r²SCAN predicts that Ta₂La₃N₆(001) surface [I4/mmm] has a surface energy γ of 1.09 J m-2. r²SCAN predicts that Ti₉O₂N₄(101̄2) surface [P3̄c1] has a surface energy γ of 2.17 J m-2. r2SCAN+rVV10 predicts that cubic elpasolite YNaCs₂F₆(111) surface has a surface energy γ of 0.52 J m-2. r²SCAN predicts that MnAg₆F₁₂(112̄0) surface [R3̄] has a surface energy γ of 0.30 J m-2. r²SCAN gives Al₂Ga₂Mn₃(311̄) surface [C2/m] a surface energy γ of 1.24 J m-2. r²SCAN gives Cu₄TlS₃(103) surface [P4/mmm] (remark: perhaps lowered by a distortion) a surface energy γ of 0.23 J m-2. r²SCAN gives Ni₄Li₃SbO₈(111̄) surface [C2/m] (remark: may be polar) a surface energy γ of 1.06 J m-2. r²SCAN gives Pd₃Mn₂(010) surface [Cmcm] a surface energy γ of 1.74 J m-2. LDA gives IrMo₃(100) surface [Pm3̄n] a surface energy γ of 3.30 J m-2. r²SCAN predicts that sodalite-type Al₆Ca₄O₁₂Te(321) surface (remark: may be polar) has a surface energy γ of 1.35 J m-2. r²SCAN predicts that CuNbSi(001) surface [P4/nmm] has a surface energy γ of 2.17 J m-2. r²SCAN gives Pt₄CaSi₂(311) surface [P4₂/mnm] a surface energy γ of 1.44 J m-2.